First-principles data

CuZn(110)–AlPO4(10−12) interface
functional: r²SCAN+rVV10 with HSE06 band edges
n-type SBH: 3.24 eV

orthorhombic KCuS (space group Pnma)
functional: r²SCAN with spin–orbit coupling
ratio of electrical conductivity to relaxation time at 900 K without doping: 0.00010 ×10¹⁸ per Ω m s